Simulation summary

triclinic AlCa2CrF10 (No. 2) by r²SCAN → highest spin moment of any atom 2.838 Bohr magnetons, mixing energy relative to CaCrF5 and CaAlF5 in the C2/c structure 0.898 meV per atom
trigonal Hf4S3Se4Te (No. 156), Zr_Hf (site 2 of 4), 25% Zr by r2SCAN+D3(BJ) → lattice parameter a 3.737 angstrom, c lattice constant 24.66 angstrom, ⟨d_NN⟩ (dopant site, 6-fold coordination) 2.629 angstrom, lattice volume change on a per-atom basis 0.416 %
trigonal KLi2LuSb2 (No. 164) by HSEsol → conduction-band effective mass 0.51 mₑ
trigonal Al6Ni3Pt (11-20) surface (No. 156), 8.1 Å film by SG4 → electron work function 4.66 eV